Simulation summary

amorphous phase of In-Ga-Zn-O with 1:3:2 cation stoichiometry, O atom (neighbours Ga at 1.87 Å (which has 3 O), Ga at 1.88 Å (5 O), Zn at 2.26 Å (5 O), Zn at 2.37 Å (5 O); 2.94 Å from the defect) at an O vacancy holding one H (charge 0; as H on metal; the missing O was bonded to 1 In and 2 Ga; nearest metals Ga at 1.6 Å, Ga at 1.9 Å, In at 2.5 Å, Zn at 3.3 Å and In at 3.5 Å) / HSE06 on r2SCAN geometries (remark: a learned potential made the glass; it may ionize in a larger cell; this form is never the stable one in HSE06) / net s spin on the atom (in its PAW sphere): 0.008 electrons / net p spin on the atom (in its PAW sphere): 0.034 electrons
a-InGaZnO₄, In atom (neighbours O at 2.06, 2.11, 2.12, 2.22 and 2.51 Å; nearest metal Ga at 2.94 Å; 5.33 Å from the defect) at an O vacancy (charge +1; the missing O was bonded to 1 In, 1 Ga and 2 Zn; nearest metals Ga at 1.9 Å, Zn at 2.0 Å, In at 2.5 Å, Zn at 2.6 Å and Zn at 3.3 Å) / LAK on r2SCAN geometries (remark: a learned potential made the glass; it may ionize in a larger cell; this form is never the stable one in HSE06) / net s spin on the atom (in its PAW sphere): 0.005 electrons / net p spin on the atom (in its PAW sphere): 0.001 electrons / net d spin on the atom (in its PAW sphere): 0.000 electrons
free pair of neutral ruthenium and lutetium atoms, collision: head-on, energy: CM frame, electronic state: lowest found / scalar-relativistic CCSD(T) (remark: not checked against measurements; less sure, as one determinant describes the pair poorly) / distance of closest approach (at 1 eV): 1.713 Å / distance of closest approach (at 3 eV): 1.652 Å / distance of closest approach (at 10 eV): 1.526 Å
theta-aluminium oxide, vacancy–vacancy complex (Va_O–Va_Al), charge -2, spin 1/2, on the Al site with 4 O at a mean 1.77 Å and the O site with 3 Al at a mean 1.83 Å, about Cs symmetry, nucleus: O with 4 Al at 1.81 to 2.02 Å, 1.99 Å from the atom with the most spin / DFT-HSE06 / isotropic ¹⁷O hyperfine coupling a: -92.0 MHz / axial ¹⁷O hyperfine coupling b (A∥ = a + 2b): -7.97 MHz / quadrupole coupling eQVzz/h of ¹⁷O: -1.32 MHz / field-gradient asymmetry η: 0.21 / net spin on the atom (in its Voronoi cell): 0.067 electrons / net s spin on the atom (in its PAW sphere): 0.010 electrons
gaseous Sb(NH2)2, name: diamidoantimony / ωB97M-V//ωB97X-D3(BJ) / Sb 5p share of the extra electron's orbital in the relaxed anion: 97 % / root-mean-square radius of the extra electron's orbital in the relaxed anion: 1.9 Å
gas-phase Ru(CO)₃⁺ production via e⁻ + Ru(CO)₃(NH₃) → Ru(CO)₃⁺ + NH₃ + 2e⁻ / PBE0-D3(BJ)//ωB97X-D3(BJ) (remark: not checked against measurements) / thermochemical threshold energy at 0 K: 8.93 eV
gas-phase reaction of RhCl(CO)₂ with SiH₄ giving the oxidative-addition product RhH(SiH₃)Cl(CO)₂ / transition-state theory with Eckart tunneling on PBE0-D3(BJ)//ωB97X-D3(BJ) (remark: the same calculation in ωB97M-V missed its lab check on rates; in ωB97M-V at 300 °C it's limited by collisions, so only an upper bound; a lower saddle may exist; overstated, as the saddle lies below the reactants; may be far slower at low pressure) / log10 of the rate constant in cm³ molecule⁻¹ s⁻¹ (100 °C, high-pressure limit): -9.4 / log10 of the rate constant in cm³ molecule⁻¹ s⁻¹ (200 °C, high-pressure limit): -9.3 / log10 of the rate constant in cm³ molecule⁻¹ s⁻¹ (300 °C, high-pressure limit): -9.3 / log10 of the rate constant in cm³ molecule⁻¹ s⁻¹ (400 °C, high-pressure limit): -9.3
elemental silicon-I, B–Au complex (B_Si–Au_Si), charge +1, spin 1/2, about C3v symmetry, nucleus: Si with 1 B at 2.06 Å and 3 Si at 2.38 to 2.39 Å, 2.06 Å from the atom with the most spin, mean of 3 alike / DD-PBE0 on HSE06 geometries (remark: sensitive to the k-mesh) / net spin on the atom (in its Voronoi cell): 0.016 electrons